Computed values

triclinic Cs$_4$In$_2$S$_5$ (space group P-1, No. 2) was studied in a photodiode's simulation (drift-diffusion, with HSE06's gap and AMSET on r2SCAN's bands), where its photodiode 3 dB bandwidth equals 0.03 GHz, its η × f$_{3dB}$ equals 0.03 GHz, its saturation current density J$_{sat}$ equals 7.4 A/cm² and its quantum efficiency at a wavelength of 355 nm equals 87 %.